Computed values

Q: What does r2SCAN give for Ir3Si2 [R-3c]?
A: The net magnetic moment is 0.00 μB per atom.

Q: What does r2SCAN give for Th4Al6La3CaSi6O10 [R3m]?
A: The density is 5.74 g/cm³, the energy above competing phases is 55 meV/atom, the cohesive energy is 6.13 eV/atom and the states at Fermi level is 0.07 per eV per atom.

Q: What does r²SCAN+rVV10 give for Mg3Te2I2 [Pmn21]?
A: The hydrostatic piezoelectric coefficient is 3.5 pC/N, the least principal strain coefficient in a field along the polar axis is -4.4 pC/N, the largest piezoelectric shear coefficient is 16.3 pC/N and the largest coupling of a shear thickness vibration is 3.8 %.

Q: What does HSE06+D3 give for ordered ZnTe0.5Se0.5 [I-42d]?
A: The net magnetic moment is 0.00 μB per atom.